Simulation summary

At the r2SCAN level, the (101) CsAu₃Si₂ surface (Pmmn) shows a workfunction of 3.51 eV.